Task: estimate the HSE result for osmium on a lattice site (Os_C) in cubic diamond (carbon) (charge -1, spin 1/2, about C3v symmetry, nucleus: C with 4 C at 1.51 to 1.55 Å, 3.82 Å from the atom with the most spin, mean of 3 alike).
Answer: A_iso(¹³C) 42.1 MHz, anisotropic ¹³C HFC A_aniso (A∥ = A_iso + 2A_aniso) 2.09 MHz, spin density integrated over the atom's Voronoi cell 0.023 electrons, s-orbital spin population in the atom's PAW sphere 0.005 electrons and integrated p spin density inside the atomic PAW sphere 0.010 electrons

Q: What does r2SCAN on HSE06 geometries give for cadmium on the silicon site (Cd_Si) in 4H-carborundum (4H polytype, charge +1, spin 3/2, on the hexagonal site of Si, about C3v symmetry, nucleus: C with 3 Si at 1.86 Å and 1 Cd at 2.18 Å, with the most spin, mean of 4 alike) (remark: in a test radical the isotropic part was over 25% off the all-electron value)?
A: The A_iso(¹³C) is 20.9 MHz and the anisotropic ¹³C HFC A_aniso (A∥ = A_iso + 2A_aniso) is 13.0 MHz.